Computed values

## hexagonal ZnPbTe$_2$ (space group P6$_3$mc, hexagonal)
PET-OMat-S+D3(BJ) (machine-learned potential) results
frequency of the lowest Γ-point optical mode (negative values denote imaginary frequencies): 14.04 cm-1

## InBi$_2$SbTe$_6$, sulfur substitutional on tellurium ($\mathrm{S_{Te}}$) (site 2 of 6) in a sheet, 1 in 12
DFT-PBEsol results
ΔE$_{sub}$: -0.15 eV

## cubic lanthanum monoxide (LaO) (space group F$\bar{4}$3m, cubic)
DFT-r2SCAN results
remark: doubtful
N(E) within ~0.4 eV of E$_F$: 1.262 states/eV per atom

## monoclinic titanium trialuminide (TiAl$_3$) (space group C2/m, monoclinic), neutral titanium-site vacancy ($\mathrm{V_{Ti}}$), 24-atom cell
SCAN results
N(E) within ~0.4 eV of E$_F$: 0.581 states/eV per atom